Simulation summary

Within r²SCAN, Y$_2$W$_2$O$_9$ [P2$_1$/c] is found to have a r2SCAN band gap without spin-orbit coupling of 3.64 eV.